Calculated properties

Q: What does r²SCAN+U give for NaMnSi$_2$O$_6$ (C2/c, #15)?
A: The modulus of rigidity (G) is 70 GPa and the E is 177 GPa.

Task: estimate the r²SCAN result for AgZn$_2$GaSe$_4$ (I$\bar{4}$2m, #121).
Answer: crystallographic density D$_x$ 5.45 g/cm3, energy relative to the most stable decomposition products 9 meV per atom and E$_{coh}$ 3.03 eV atom⁻¹